{"compound": "Mg5In2Sn2", "system": "(001) film, about 12 Å thick (on the ordered crystal's own axes)", "method": "HSE06", "electron work function [eV]": 3.64}
{"compound": "HfRuPtSi2", "space_group": "I-4m2", "system": "(100) surface, 7.9 Å film", "method": "PBEsol", "electron work function [eV]": 4.76}
{"compound": "CePtZn (001)", "space_group": "Pnma, No. 62", "system": "4.0 Å thick film", "method": "r2SCAN+SOC", "electron work function [eV]": 3.26}
{"compound": "BaPdNiGa (11-20)", "space_group": "R3m, No. 160", "system": "4.3 Å thick film", "method": "LDA", "electron work function [eV]": 3.19}
{"compound": "GdNi4As2", "space_group": "P42/mnm", "system": "(100) surface, 7.2 Å film", "method": "PBEsol+SOC", "electron work function [eV]": 4.66}
{"compound": "ordered Ba0.5Sr0.25Ca0.25 (110)", "space_group": "F-43m, No. 216", "system": "16.6 Å thick film", "method": "HSE06", "electron work function [eV]": 2.54}
{"compound": "Pt4Cu3 (100)", "space_group": "I4/mmm, No. 139", "system": "6.8 Å thick film", "method": "TM", "electron work function [eV]": 4.86}
{"compound": "Ta2WS5Se", "space_group": "Cm, No. 8", "system": "two-dimensional structure, 2-layer", "method": "r2SCAN+D3(BJ)", "remark": "doubtful", "electron work function [eV]": 5.91}
{"compound": "ordered Zr0.5Ti0.5C (11-20)", "space_group": "R-3m, No. 166", "system": "6.4 Å thick film", "method": "PBEsol", "electron work function [eV]": 3.35}
{"compound": "Y2ZnSn (100)", "space_group": "P21/m, No. 11", "system": "11.2 Å thick film", "method": "HSE06", "electron work function [eV]": 3.82}
{"compound": "InSn2Te4 (110)", "space_group": "I-42d, No. 122", "system": "11.1 Å thick film", "method": "PBEsol", "remark": "doubtful", "electron work function [eV]": 4.56}
{"compound": "Sc3Zn2In (110)", "space_group": "P4/mmm, No. 123", "system": "11.7 Å thick film", "method": "HSE06", "electron work function [eV]": 3.98}
{"compound": "Rh3CoGa4 (110)", "space_group": "P4/mmm, No. 123", "system": "4.2 Å thick film", "method": "PBEsol+SOC", "electron work function [eV]": 4.84}
{"compound": "CaHg2 (11-20)", "space_group": "P6/mmm, No. 191", "system": "4.9 Å thick film", "method": "BLYP", "electron work function [eV]": 2.06}
{"compound": "ordered PtS0.5Se1.5", "system": "Al replacing Pt (next to 6 Se) in a sheet, on 1 of 12 sublattice sites", "method": "PBEsol", "remark": "doubtful", "electron work function [eV]": 5.93}
{"compound": "YCuSi (11-20)", "space_group": "P63/mmc, No. 194", "system": "10.2 Å thick film", "method": "HSE06", "electron work function [eV]": 3.85}